First-principles data

radium magnesium antimonide RaMg2Sb2 (space group P-3m1) by HSE06 → calculated minimum direct band gap 1.92 eV, bandgap calculated with spin–orbit coupling (SOC) 1.19 eV
RaMn2Sb2 (space group P-3m1) by HSE06 → calculated minimum direct band gap 1.55 eV
strontium vanadium oxide SrV2O5 (space group Pmmn) by HSE06 → calculated minimum direct band gap 3.37 eV, calculated density 4.15 g/cc, energy relative to the most stable decomposition products -14 meV per atom
NaSrVO4 (space group Cmcm) by HSE06 → calculated minimum direct band gap 5.29 eV
bcc SF6 by HSE06 → calculated minimum direct band gap 9.08 eV
barium palladium antimonide Ba3PdSb2 (space group Pnma) by r²SCAN → calculated minimum direct band gap 0.49 eV
Rb2Ge2Se5 (space group C2/c) by HSE06 → calculated minimum direct band gap 2.57 eV, bandgap calculated with spin–orbit coupling (SOC) 2.54 eV
cesium lithium cadmium telluride CsLiCdTe2 (space group I-4m2) by HSE06 → calculated minimum direct band gap 2.42 eV, bandgap calculated with spin–orbit coupling (SOC) 2.15 eV
Ru-Ga compound RuGa2 (space group Fddd) by HSE06 → calculated minimum direct band gap 1.50 eV, bandgap calculated with spin–orbit coupling (SOC) 0.58 eV [observed: band gap = 0.42 eV (thermal gap)]
TeBr (space group C2/m) by HSE06 → calculated minimum direct band gap 1.56 eV
AlSiS (space group R-3m) by r2SCAN+rVV10 → calculated minimum direct band gap 1.87 eV
calcium bismuth oxide CaBi2O4 (space group C2/m) by HSE06 → calculated minimum direct band gap 3.18 eV, bandgap calculated with spin–orbit coupling (SOC) 2.81 eV
lead hafnium titanium oxide Pb2HfTiO6 (space group R3m), treated as non-magnetic by r²SCAN → calculated minimum direct band gap 3.17 eV
Na2CN2 (space group C2/m) by HSE06 → calculated minimum direct band gap 4.76 eV
In2Ga4O9 (space group P-3c1) by HSE06 → calculated minimum direct band gap 3.78 eV
Cd3BeTe4 (space group P-43m) by HSE06 → calculated minimum direct band gap 2.10 eV